{"formula": "4-atom Ti cluster adsorbed on Si(111) whose top Si atoms each carry one CH3", "case": "most favorable adsorption geometry found, cluster unreacted with the surface", "xc": "rev-vdW-DF2", "remark": "the same calculation in r2SCAN+rVV10 missed its lab check; a much lower form may have been missed; rests on an intact structure that is metastable against reacting with the surface", "energy per metal atom referenced to the bulk phase of the metal [eV]": 2.78, "Eb/n relative to isolated gas-phase atoms (positive = bound) [eV]": 2.61, "dissociation energy into adsorbed 2-atom and 2-atom clusters [eV]": 1.92}
{"formula": "a 3-atom Co cluster on θ-TaN(0001), with a full layer of NH in the places of the next N", "case": "lowest form found, unreacted with the surface", "xc": "r²SCAN+rVV10", "remark": "this method missed its lab check; the program warned about an electronic state; the slab's magnetism may be an artefact; an idealized termination; the reference is hcp Co, though this method puts fcc lower", "energy per metal atom referenced to the bulk phase of the metal [eV]": 1.73}
{"formula": "adsorbed palladium cluster of 4 atoms on the clean Ti-terminated TiN(111) surface", "case": "most favorable adsorption geometry found, cluster unreacted with the surface", "xc": "RPBE", "remark": "the same calculation in r2SCAN+rVV10 missed its lab check; a larger cell may hold a lower, longer shape; the slab's magnetism may be an artefact; this method wrongly makes the bulk metal magnetic", "energy per metal atom referenced to the bulk phase of the metal [eV]": -1.00}
{"formula": "supported Cu_2 cluster on a (2×1)-reconstructed Si0.5Ge0.5(100) slab with fully H-capped dimers (one H on each of the two atoms)", "case": "most favorable adsorption geometry found, cluster unreacted with the surface", "xc": "r²SCAN+rVV10", "remark": "this method missed its lab check; rests on an intact structure that is metastable against reacting with the surface", "energy per metal atom referenced to the bulk phase of the metal [eV]": 1.60, "Eb/n relative to isolated gas-phase atoms (positive = bound) [eV]": 2.54}
{"formula": "iridium cluster (n = 4) on a bare monoclinic-phase HfO2(-111) substrate", "case": "most favorable adsorption geometry found, cluster unreacted with the surface", "xc": "rev-vdW-DF2", "remark": "the same calculation in r2SCAN+rVV10 missed its lab check", "energy per metal atom referenced to the bulk phase of the metal [eV]": 2.59, "Eb/n relative to isolated gas-phase atoms (positive = bound) [eV]": 5.12}
{"formula": "Ta_4 cluster on 1L-WSe2", "case": "most favorable adsorption geometry found, cluster unreacted with the surface", "xc": "rev-vdW-DF2", "remark": "the same calculation in r2SCAN+rVV10 missed its lab check", "energy per metal atom referenced to the bulk phase of the metal [eV]": 3.26, "Eb/n relative to isolated gas-phase atoms (positive = bound) [eV]": 5.00}
{"formula": "3-atom Co cluster on the Mo(110) surface", "case": "most favorable adsorption geometry found, cluster unreacted with the surface", "xc": "r²SCAN+rVV10", "remark": "this method missed its lab check; its magnetic state differs between methods; the reference is hcp Co, though this method puts fcc lower", "energy per metal atom referenced to the bulk phase of the metal [eV]": 0.47}
{"formula": "clean IrO2(110) surface with an adsorbed Ir_5 cluster", "case": "most favorable adsorption geometry found, cluster unreacted with the surface", "xc": "RPBE", "remark": "the same calculation in r2SCAN+rVV10 missed its lab check; the thin slab distorts", "energy per metal atom referenced to the bulk phase of the metal [eV]": 1.37, "Eb/n relative to isolated gas-phase atoms (positive = bound) [eV]": 5.16, "dissociation energy into adsorbed 3-atom and 2-atom clusters [eV]": 3.15}
{"formula": "5-atom Mo cluster on β-Si3N4(10-10) with 4.5 NH2 and 4.5 NH per nm²", "case": "most favorable adsorption geometry found, cluster unreacted with the surface", "xc": "rev-vdW-DF2", "remark": "the same calculation in r2SCAN+rVV10 missed its lab check", "energy per metal atom referenced to the bulk phase of the metal [eV]": 2.73, "Eb/n relative to isolated gas-phase atoms (positive = bound) [eV]": 4.03}
{"formula": "a 3-atom Ir cluster on monolayer MoSe2", "case": "lowest form found, unreacted with the surface", "xc": "r²SCAN+rVV10", "remark": "this method missed its lab check", "energy per metal atom referenced to the bulk phase of the metal [eV]": 3.61, "Eb/n relative to isolated gas-phase atoms (positive = bound) [eV]": 3.97}
{"formula": "Rh_n cluster (n = 5) on silylated α-cristobalite SiO2(101) (OSiMe3 coverage 2.4 nm⁻², OH coverage 2.4 nm⁻²)", "case": "most favorable adsorption geometry found, cluster unreacted with the surface", "xc": "r²SCAN+rVV10", "remark": "this method missed its lab check; may include a change of the surface itself; an atom lies within the surface; rests on an intact structure that is metastable against reacting with the surface", "energy per metal atom referenced to the bulk phase of the metal [eV]": 2.69, "Eb/n relative to isolated gas-phase atoms (positive = bound) [eV]": 3.09, "dissociation energy into adsorbed 3-atom and 2-atom clusters [eV]": 3.22}
{"formula": "clean InP(110) surface with an adsorbed Cu_3 cluster", "case": "most favorable adsorption geometry found, cluster unreacted with the surface", "xc": "r²SCAN+rVV10", "remark": "this method missed its lab check; may include a change of the surface itself; an atom lies within the surface; rests on an intact structure that is metastable against reacting with the surface; the flat form isn't level", "energy per metal atom referenced to the bulk phase of the metal [eV]": 0.97, "Eb/n relative to isolated gas-phase atoms (positive = bound) [eV]": 3.16}